Simulation summary

[r2SCAN with semicore states] amorphous In-Ga-Zn-O (In:Ga:Zn = 2:1:1), 18 Zn atoms, pristine, quenched model 5 (remark: such values missed their lab check; a learned potential made the glass): mean absolute ⁶⁷Zn quadrupolar coupling constant C_Q over all sites = 20.6 MHz, average absolute ⁶⁷Zn NQCC (C_Q) across the 16 sites bonded to 4 O atoms = 20.0 MHz
[LAK on r2SCAN geometries] InGaZnO4 in a low-density amorphous state at 5.24 g/cm³, 24 Zn atoms, pristine, quenched model 4 (remark: such values missed their lab check; a learned potential made the glass): mean absolute ⁶⁷Zn quadrupolar coupling constant C_Q over all sites = 25.1 MHz, average absolute ⁶⁷Zn NQCC (C_Q) across the 21 sites bonded to 4 O atoms = 22.3 MHz
[HSE06 on r2SCAN geometries] amorphous In-Ga-Zn-O (In:Ga:Zn = 1:3:6), 42 Zn atoms, pristine, quenched model 4 (remark: such values missed their lab check; a learned potential made the glass): mean absolute ⁶⁷Zn quadrupolar coupling constant C_Q over all sites = 23.4 MHz, average absolute ⁶⁷Zn NQCC (C_Q) across the 33 sites bonded to 4 O atoms = 23.4 MHz, average absolute ⁶⁷Zn NQCC (C_Q) across the 7 sites bonded to 5 O atoms = 19.3 MHz
[r2SCAN with semicore states] a-In-Zn-O (cation ratio In:Zn = 2:1), 24 Zn atoms, pristine, quenched model 1 (remark: such values missed their lab check; a learned potential made the glass): mean absolute ⁶⁷Zn quadrupolar coupling constant C_Q over all sites = 20.8 MHz, average absolute ⁶⁷Zn NQCC (C_Q) across the 18 sites bonded to 4 O atoms = 22.2 MHz, average absolute ⁶⁷Zn NQCC (C_Q) across the 6 sites bonded to 5 O atoms = 16.7 MHz
[r2SCAN with semicore states] amorphous In-Ga-Zn oxide (In:Ga:Zn = 1:1:4), 48 Zn atoms, defect-free, quenched sample 3 (remark: such values missed their lab check; a learned potential made the glass): mean absolute ⁶⁷Zn quadrupolar coupling constant C_Q over all sites = 18.8 MHz, average absolute ⁶⁷Zn NQCC (C_Q) across the 40 sites bonded to 4 O atoms = 19.1 MHz, average absolute ⁶⁷Zn NQCC (C_Q) across the 7 sites bonded to 5 O atoms = 17.7 MHz
[r2SCAN with semicore states] amorphous In-Ga-Zn oxide (In:Ga:Zn = 3:1:1), 14 Zn atoms, defect-free, quenched sample 1 (remark: such values missed their lab check; a learned potential made the glass): mean absolute ⁶⁷Zn quadrupolar coupling constant C_Q over all sites = 23.1 MHz, average absolute ⁶⁷Zn NQCC (C_Q) across the 10 sites bonded to 4 O atoms = 20.7 MHz, average absolute ⁶⁷Zn NQCC (C_Q) across the 3 sites bonded to 5 O atoms = 23.4 MHz
[r2SCAN with semicore states] amorphous In-Ga-Zn oxide (In:Ga:Zn = 1:4:1), 12 Zn atoms, defect-free, quenched sample 1 (remark: such values missed their lab check; a learned potential made the glass): mean absolute ⁶⁷Zn quadrupolar coupling constant C_Q over all sites = 23.8 MHz, average absolute ⁶⁷Zn NQCC (C_Q) across the 9 sites bonded to 4 O atoms = 26.5 MHz, average absolute ⁶⁷Zn NQCC (C_Q) across the 3 sites bonded to 5 O atoms = 15.6 MHz
[r2SCAN with semicore states] amorphous In-Ga-Zn oxide (In:Ga:Zn = 5:1:3), defect-free (remark: such values missed their lab check; a learned potential made the glass): mean size of the quadrupole coupling C_Q of ⁶⁷Zn (highest of 4 quenched samples) = 22.6 MHz, scatter (1σ) of the mean size of the quadrupole coupling C_Q of ⁶⁷Zn (over 4 quenched samples) = 1.1 MHz, mean size of the quadrupole coupling C_Q of ⁷¹Ga (mean over 4 quenched samples) = 16.5 MHz, mean size of the quadrupole coupling C_Q of ⁷¹Ga (lowest of 4 quenched samples) = 15.6 MHz, mean size of the quadrupole coupling C_Q of ⁷¹Ga (highest of 4 quenched samples) = 18.2 MHz, scatter (1σ) of the mean size of the quadrupole coupling C_Q of ⁷¹Ga (over 4 quenched samples) = 1.2 MHz
[r²SCAN] amorphous In-Ga-Zn oxide (In:Ga:Zn = 2:3:1), 12 Zn atoms, defect-free, quenched sample 2 (remark: such values missed their lab check; a learned potential made the glass): mean absolute ⁶⁷Zn quadrupolar coupling constant C_Q over all sites = 21.7 MHz, average absolute ⁶⁷Zn NQCC (C_Q) across the 9 sites bonded to 4 O atoms = 20.3 MHz, average absolute ⁶⁷Zn NQCC (C_Q) across the 3 sites bonded to 5 O atoms = 25.8 MHz
[r2SCAN with semicore states] amorphous In-Ga-Zn-O (In:Ga:Zn = 1:3:2), 24 Zn atoms, pristine, quenched model 5 (remark: such values missed their lab check; a learned potential made the glass): mean absolute ⁶⁷Zn quadrupolar coupling constant C_Q over all sites = 22.3 MHz, average absolute ⁶⁷Zn NQCC (C_Q) across the 21 sites bonded to 4 O atoms = 22.7 MHz, average absolute ⁶⁷Zn NQCC (C_Q) across the 3 sites bonded to 5 O atoms = 20.1 MHz
[r²SCAN] a-In-Zn-O (cation ratio In:Zn = 1:2), 48 Zn atoms, pristine, quenched model 1 (remark: such values missed their lab check; a learned potential made the glass): mean absolute ⁶⁷Zn quadrupolar coupling constant C_Q over all sites = 20.0 MHz, average absolute ⁶⁷Zn NQCC (C_Q) across the 39 sites bonded to 4 O atoms = 19.7 MHz, average absolute ⁶⁷Zn NQCC (C_Q) across the 8 sites bonded to 5 O atoms = 16.6 MHz
[r²SCAN] a-Ga-Zn-O (cation ratio Ga:Zn = 5:1), 12 Zn atoms, pristine, quenched model 2 (remark: such values missed their lab check; a learned potential made the glass): mean absolute ⁶⁷Zn quadrupolar coupling constant C_Q over all sites = 23.1 MHz, average absolute ⁶⁷Zn NQCC (C_Q) across the 8 sites bonded to 4 O atoms = 25.3 MHz, average absolute ⁶⁷Zn NQCC (C_Q) across the 4 sites bonded to 5 O atoms = 18.6 MHz
[r2SCAN with semicore states] amorphous In-Zn oxide (In:Zn = 1:1), 36 Zn atoms, defect-free, quenched sample 1 (remark: such values missed their lab check; a learned potential made the glass): mean absolute ⁶⁷Zn quadrupolar coupling constant C_Q over all sites = 23.0 MHz, average absolute ⁶⁷Zn NQCC (C_Q) across the 33 sites bonded to 4 O atoms = 23.0 MHz, average absolute ⁶⁷Zn NQCC (C_Q) across the 3 sites bonded to 5 O atoms = 23.4 MHz
[HSE06 on r2SCAN geometries] a-Ga-Zn-O (cation ratio Ga:Zn = 1:1), 36 Zn atoms, pristine, quenched model 1 (remark: such values missed their lab check; a learned potential made the glass): mean absolute ⁶⁷Zn quadrupolar coupling constant C_Q over all sites = 20.5 MHz, average absolute ⁶⁷Zn NQCC (C_Q) across the 29 sites bonded to 4 O atoms = 21.7 MHz, average absolute ⁶⁷Zn NQCC (C_Q) across the 7 sites bonded to 5 O atoms = 15.6 MHz
[r2SCAN with semicore states] amorphous In-Ga-Zn-O (In:Ga:Zn = 1:1:2), 36 Zn atoms, pristine, quenched model 2 (remark: such values missed their lab check; a learned potential made the glass): mean absolute ⁶⁷Zn quadrupolar coupling constant C_Q over all sites = 24.5 MHz, average absolute ⁶⁷Zn NQCC (C_Q) across the 29 sites bonded to 4 O atoms = 24.3 MHz, average absolute ⁶⁷Zn NQCC (C_Q) across the 5 sites bonded to 5 O atoms = 17.3 MHz
[r²SCAN] amorphous In-Ga-Zn oxide (In:Ga:Zn = 2:2:1), 14 Zn atoms, defect-free, quenched sample 5 (remark: such values missed their lab check; a learned potential made the glass): mean absolute ⁶⁷Zn quadrupolar coupling constant C_Q over all sites = 17.0 MHz, average absolute ⁶⁷Zn NQCC (C_Q) across the 12 sites bonded to 4 O atoms = 17.8 MHz
[HSE06 on r2SCAN geometries] amorphous In-Ga-Zn-O (In:Ga:Zn = 10:1:1), 6 Zn atoms, pristine, quenched model 1 (remark: such values missed their lab check; a learned potential made the glass): mean absolute ⁶⁷Zn quadrupolar coupling constant C_Q over all sites = 26.6 MHz, average absolute ⁶⁷Zn NQCC (C_Q) across the 4 sites bonded to 4 O atoms = 29.8 MHz
[r²SCAN] amorphous In-Ga-Zn oxide (In:Ga:Zn = 3:1:2), 24 Zn atoms, defect-free, quenched sample 5 (remark: such values missed their lab check; a learned potential made the glass): mean absolute ⁶⁷Zn quadrupolar coupling constant C_Q over all sites = 19.5 MHz, average absolute ⁶⁷Zn NQCC (C_Q) across the 20 sites bonded to 4 O atoms = 20.9 MHz, average absolute ⁶⁷Zn NQCC (C_Q) across the 3 sites bonded to 5 O atoms = 11.4 MHz
[HSE06 on r2SCAN geometries] a-In-Zn-O (cation ratio In:Zn = 5:1), 12 Zn atoms, pristine, quenched model 1 (remark: such values missed their lab check; a learned potential made the glass): mean absolute ⁶⁷Zn quadrupolar coupling constant C_Q over all sites = 22.0 MHz, average absolute ⁶⁷Zn NQCC (C_Q) across the 8 sites bonded to 4 O atoms = 22.5 MHz, average absolute ⁶⁷Zn NQCC (C_Q) across the 4 sites bonded to 5 O atoms = 21.1 MHz
[r2SCAN with semicore states] amorphous In-Ga-Zn-O (In:Ga:Zn = 2:1:2), pristine structure (remark: such values missed their lab check; a learned potential made the glass): mean size of the quadrupole coupling C_Q of ⁶⁷Zn (highest of 4 quenched samples) = 24.8 MHz, scatter (1σ) of the mean size of the quadrupole coupling C_Q of ⁶⁷Zn (over 4 quenched samples) = 1.8 MHz, mean size of the quadrupole coupling C_Q of ⁷¹Ga (mean over 4 quenched samples) = 17.6 MHz, mean size of the quadrupole coupling C_Q of ⁷¹Ga (lowest of 4 quenched samples) = 16.8 MHz, mean size of the quadrupole coupling C_Q of ⁷¹Ga (highest of 4 quenched samples) = 18.7 MHz, scatter (1σ) of the mean size of the quadrupole coupling C_Q of ⁷¹Ga (over 4 quenched samples) = 0.8 MHz
[r²SCAN] amorphous In-Ga-Zn oxide (In:Ga:Zn = 4:2:3), 24 Zn atoms, defect-free, quenched sample 2 (remark: such values missed their lab check; a learned potential made the glass): mean absolute ⁶⁷Zn quadrupolar coupling constant C_Q over all sites = 19.8 MHz, average absolute ⁶⁷Zn NQCC (C_Q) across the 18 sites bonded to 4 O atoms = 22.1 MHz, average absolute ⁶⁷Zn NQCC (C_Q) across the 6 sites bonded to 5 O atoms = 12.7 MHz
[HSE06 on r2SCAN geometries] amorphous In-Ga-Zn oxide (In:Ga:Zn = 1:2:1), 18 Zn atoms, defect-free, quenched sample 1 (remark: such values missed their lab check; a learned potential made the glass): mean absolute ⁶⁷Zn quadrupolar coupling constant C_Q over all sites = 25.6 MHz, average absolute ⁶⁷Zn NQCC (C_Q) across the 12 sites bonded to 4 O atoms = 26.3 MHz, average absolute ⁶⁷Zn NQCC (C_Q) across the 6 sites bonded to 5 O atoms = 24.2 MHz
[LAK on r2SCAN geometries] amorphous In-Ga-Zn-O (In:Ga:Zn = 3:2:1), 12 Zn atoms, pristine, quenched model 2 (remark: such values missed their lab check; a learned potential made the glass): mean absolute ⁶⁷Zn quadrupolar coupling constant C_Q over all sites = 22.1 MHz, average absolute ⁶⁷Zn NQCC (C_Q) across the 8 sites bonded to 4 O atoms = 22.7 MHz, average absolute ⁶⁷Zn NQCC (C_Q) across the 4 sites bonded to 5 O atoms = 20.9 MHz
[HSE06 on r2SCAN geometries] a-Ga-Zn-O (cation ratio Ga:Zn = 2:1), 24 Zn atoms, pristine, quenched model 1 (remark: such values missed their lab check; a learned potential made the glass): mean absolute ⁶⁷Zn quadrupolar coupling constant C_Q over all sites = 22.4 MHz, average absolute ⁶⁷Zn NQCC (C_Q) across the 18 sites bonded to 4 O atoms = 21.5 MHz, average absolute ⁶⁷Zn NQCC (C_Q) across the 4 sites bonded to 5 O atoms = 21.1 MHz